DFT results

Task: estimate the r²SCAN result for SnGaSc2 (P21/m).
Answer: average interband contribution to Im(ε) in the 800–2500 nm range 22

Task: estimate the r²SCAN result for AuNiFe (Imm2).
Answer: average interband contribution to Im(ε) in the 800–2500 nm range 26

Q: What does r²SCAN give for Zr5SiSb2 (I4/mcm)?
A: The average interband contribution to Im(ε) in the 800–2500 nm range is 37.

Task: estimate the r²SCAN result for Ni2HoB2C (I4/mmm).
Answer: average interband contribution to Im(ε) in the 800–2500 nm range 19

Q: What does r²SCAN give for Ga3Hf10Sb3 (P-62m)?
A: The average interband contribution to Im(ε) in the 800–2500 nm range is 29.

Q: What does r²SCAN give for Mo2WNb (P4/mmm)?
A: The average interband contribution to Im(ε) in the 800–2500 nm range is 28.

Q: What does r²SCAN give for RuMg2Sc (Immm)?
A: The average interband contribution to Im(ε) in the 800–2500 nm range is 25.

Task: estimate the r²SCAN result for AgRuY2 (P4/mmm).
Answer: average interband contribution to Im(ε) in the 800–2500 nm range 24

Q: What does r²SCAN give for Y3CSb (Cmmm)?
A: The average interband contribution to Im(ε) in the 800–2500 nm range is 16.

Q: What does r2SCAN+rVV10 give for La4InTe2Se (P2/m)?
A: The average interband contribution to Im(ε) in the 800–2500 nm range is 18.

Q: What does r²SCAN give for W2Si (I4/mcm)?
A: The average interband contribution to Im(ε) in the 800–2500 nm range is 32.

Q: What does r²SCAN give for La3Pd2Si2N3 (I4/mmm)?
A: The average interband contribution to Im(ε) in the 800–2500 nm range is 8.1.

Q: What does r²SCAN give for SrMgAl2Sn (Imm2)?
A: The average interband contribution to Im(ε) in the 800–2500 nm range is 20.

Q: What does r²SCAN give for ZnAuCuPt (Pmmm)?
A: The average interband contribution to Im(ε) in the 800–2500 nm range is 29.

Q: What does r²SCAN give for Ir2EuB2 (Fddd)?
A: The average interband contribution to Im(ε) in the 800–2500 nm range is 27.

Task: estimate the r²SCAN result for Ta5Sn2Si (I4/mcm).
Answer: average interband contribution to Im(ε) in the 800–2500 nm range 41

Task: estimate the r²SCAN result for Ga3IrMg2 (P63/mmc).
Answer: average interband contribution to Im(ε) in the 800–2500 nm range 23

Q: What does r²SCAN give for Ti2GeSi (P21/m)?
A: The average interband contribution to Im(ε) in the 800–2500 nm range is 40.

Task: estimate the r²SCAN result for DyS (Fm-3m).
Answer: average interband contribution to Im(ε) in the 800–2500 nm range 1.8

Q: What does r²SCAN give for InAu6Y (Pmm2)?
A: The average interband contribution to Im(ε) in the 800–2500 nm range is 50.

Task: estimate the r²SCAN result for Ir2Ti (Cmmm).
Answer: average interband contribution to Im(ε) in the 800–2500 nm range 30

Task: estimate the r²SCAN result for IrCu2Al4 (Cmmm).
Answer: average interband contribution to Im(ε) in the 800–2500 nm range 15

Q: What does r²SCAN give for Ni2LaSi2 (I4/mmm)?
A: The average interband contribution to Im(ε) in the 800–2500 nm range is 21.

Q: What does r²SCAN give for Sn4PtPdLa2 (Pm)?
A: The average interband contribution to Im(ε) in the 800–2500 nm range is 23.